{"compound": "pristine p(2×2)-reconstructed Si(100) with buckled dimers", "system": "surface Si atom (bonded to 3 Si, and to C of the adsorbate; 0.3 Å below the adsorbate-free surface's top heavy atom) beside intact adsorbed Pt(MeCp)Me3, at a coverage of 0.85/nm²", "method": "r2SCAN+rVV10", "remark": "partly dissociated, with a bond stretched by over 18%; at best metastable, as a reacted form is lower", "length of the shortest silicon–silicon bond [Å]": 2.37, "d_max(Si–Si) [Å]": 2.39, "Si–C bond length to the adsorbate [Å]": 1.95}